At the transition-state theory on r2SCAN+rVV10 level, the reaction [C4H4N]* + Ru(tmm)(CO)3 → [C4H4N]Ru(tmm)(CO)2* + CO (Ru(tmm)(CO)3 = tricarbonyl(trimethylenemethane)ruthenium) at a full inhibitor layer of pyrrole (bound by pyrrole → C4H4N* + ½ H2; 3.9 per nm²) on clean TiN(100) surface (lateral cell area 1.78 nm², under 10 Pa of gas) (remark: not checked against measurements; a higher saddle may lie on the way; from a constrained structure, not a true saddle; other bonds change too; with estimated vibrations) shows a common logarithm of the rate coefficient for the reverse process (per second) at 250 °C of 3.4. According to transition-state theory on rev-vdW-DF2//r2SCAN+rVV10, the reaction Hf(NEtMe)4 → HfC12H32N4(H)* (in which the surface's O-H bond parts, with what it took from the surface in brackets; Hf(NEtMe)4 = tetrakis(ethylmethylamido)hafnium) at a full inhibitor layer of trimethoxy(propyl)silane (bound by Si(nPr)(OMe)3 + H* → SiC5H13O2* + CH4O; 2.5 per nm²) on a-HfO2 slab with 6.7 surface OH per nm² (lateral cell area 1.19 nm², under 10 Pa of gas) (remark: not checked against measurements; an unconfirmed saddle; one patch of a glass that a learned potential made; other bonds change too; with estimated vibrations) has a common logarithm of the rate coefficient for the reverse process (per second) at 250 °C of 2.3. At the transition-state theory on rev-vdW-DF2//r2SCAN+rVV10 level, the reaction Hf(NMe2)4 → C8H23HfN4* + H* (by C-H scission; Hf(NMe2)4 = tetrakis(dimethylamido)hafnium) at a full inhibitor layer of pyridine (bound by pyridine → C5H4N* + ½ H2; 4.7 per nm²), less one molecule per cell, on Cu (111), bare (lateral cell area 1.48 nm², under 10 Pa of gas) (remark: not checked against measurements; a product has no bond to the surface, and might desorb; from a constrained structure, not a true saddle; with estimated vibrations) shows a common logarithm of the rate coefficient for the reverse process (per second) at 250 °C of 11.8. According to transition-state theory on rev-vdW-DF2//r2SCAN+rVV10, the reaction [C4H10O3P]* + HfI4 → I* + [C4H10O3P]HfI3* at a full inhibitor layer of butylphosphonic acid (bound by BuPO3H2 → PC4H10O3* + ½ H2; 5.7 per nm²), less one molecule per cell, on bare Ru(0001) (1.57 nm² cell, gas at 10 Pa) (remark: not checked against measurements; a chelated product may be lower; from a constrained structure, not a true saddle; includes a rearrangement of the surface; the reference layer relaxed to a lower form; the top may be a constrained point on the way into the layer; with estimated vibrations) has a common logarithm of the rate coefficient for the reverse process (per second) at 250 °C of -11.0. At the transition-state theory on rev-vdW-DF2//r2SCAN+rVV10 level, the reaction O-H* + BCl3 → O-BCl2* + HCl on a-Al2O3 slab with 7.2 surface OH per nm² (lateral cell area 1.11 nm², under 10 Pa of gas) (remark: this method missed its lab check on sticking probabilities; a lower path may exist; one patch of a glass that a learned potential made; other bonds change too; the saddle may be that of another motion; the slab has a lower form; with estimated vibrations) shows a common logarithm of the rate coefficient for the reverse process (per second) at 250 °C of 6.4 and a decadic logarithm of the reaction probability per incident molecule at 250 °C of 0.0. According to transition-state theory on optB88-vdW//r2SCAN+rVV10, the reaction C2H5O* → C2H5* + O* at a full inhibitor layer of ethanol (bound by EtOH → C2H5O* + ½ H2; 6.7 per nm²) on W (110), bare (lateral cell area: 1.48 nm²) (remark: r2SCAN+rVV10 missed its lab check on layers' densities and losses; a lower path may exist; the products may lie far above their lowest places) has a common logarithm of the rate coefficient for the reverse process (per second) at 250 °C of -4.9. According to transition-state theory on r2SCAN+rVV10, the reaction [C4H9O3P]H* + Hf(NMe2)4 → [C4H9O3P]Hf(NMe2)3* + HNMe2 (Hf(NMe2)4 = tetrakis(dimethylamido)hafnium) at a full inhibitor layer of butylphosphonic acid (bound by BuPO3H2 + OH* → PC4H10O3* + H2O; 3.4 per nm²) on a-SiO2 slab with 4.1 surface OH per nm² (lateral cell area 1.45 nm², under 10 Pa of gas) (remark: not checked against measurements; a chelated product may be lower; from a constrained structure, not a true saddle; one patch of a glass that a learned potential made; the slab has a lower form; the top may be a constrained point on the way into the layer; with estimated vibrations) has a common logarithm of the rate coefficient for the reverse process (per second) at 250 °C of -6.5. According to transition-state theory on rev-vdW-DF2//r2SCAN+rVV10, the reaction C3H10NSi* + H2 → C3H11NSi + H* at a full inhibitor layer of hexamethyldisilazane (bound by SiMe3(NHSiMe3) → SiC3H10N* + SiC3H9*; 1.3 per nm²) on Mo (110), bare (lateral cell area 1.54 nm², under 10 Pa of gas) (remark: r2SCAN+rVV10 missed its lab check on layers' densities and losses; a barrierless path may exist; a higher saddle may lie on the way) has a common logarithm of the rate coefficient for the reverse process (per second) at 250 °C of 8.4 and a decadic logarithm of the reaction probability per incident molecule at 250 °C of -5.9. At the transition-state theory on optB88-vdW//r2SCAN+rVV10 level, the reaction N-H* + Mo(NtBu)2(NMe2)2 → N-Mo(NtBu)2(NMe2)* + HNMe2 (Mo(NtBu)2(NMe2)2 = bis(tert-butylimido)bis(dimethylamido)molybdenum) at a full inhibitor layer of acetic acid (bound by AcOH + NH2* → C2H3O2* + NH3; 4.3 per nm²) on a-Si3N4 surface bearing 4.3 NH2 groups and 4.3 NH groups per nm² (lateral cell area 1.16 nm², under 10 Pa of gas) (remark: not checked against measurements; an unconfirmed saddle; its edge-sharing tetrahedra may be unusually reactive; one patch of a glass that a learned potential made; the slab has a lower form; with estimated vibrations) shows a common logarithm of the rate coefficient for the reverse process (per second) at 250 °C of 12.6 and a decadic logarithm of the reaction probability per incident molecule at 250 °C of -18.6.